Calculations on Pa2PuO6 [No. 164] with r2SCAN yield a net magnetization of 0.67 μB per atom. Calculations on TiAuB [No. 63] with r2SCAN yield a mean Ti Bader volume of 9.0 Å3, a mean Au Bader volume of 19.2 Å3 and a mean B Bader volume of 9.5 Å3. With r2SCAN, we obtain for MoFeGe [No. 216] a germanium 4p occupation number per atom of 3.0 and a centre of gravity of the occupied Ge 4p states with respect to the top of the valence band of -3.35 eV. Calculations on LaSc2Ag2Sn2 [No. 166] with r2SCAN yield a density of states at the Fermi energy of 0.58 per eV per atom.